Simulation summary

Q: What does r²SCAN give for intermetallic YScCu2 [P4/mmm]?
A: The optical absorption per unit volume of a small spherical particle in water between 400 and 700 nm is 28 μm²/μm³ and the optical absorption per unit volume of a small spherical particle in water between 700 and 1350 nm is 8.1 μm²/μm³.

Q: What does r²SCAN give for intermetallic Ag7Ga2 [P-31m]?
A: The optical absorption per unit volume of a small spherical particle in water between 400 and 700 nm is 16 μm²/μm³ and the optical absorption per unit volume of a small spherical particle in water between 700 and 1350 nm is 2.1 μm²/μm³.

Q: What does r²SCAN give for Th3P4-type La3S4?
A: The optical absorption per unit volume of a small spherical particle in water between 400 and 700 nm is 4.3 μm²/μm³ and the optical absorption per unit volume of a small spherical particle in water between 700 and 1350 nm is 11 μm²/μm³.

Task: estimate the r²SCAN result for CrZn2Al [P4/mmm].
Answer: optical absorption per unit volume of a small spherical particle in water between 400 and 700 nm 12 μm²/μm³ and optical absorption per unit volume of a small spherical particle in water between 700 and 1350 nm 5.3 μm²/μm³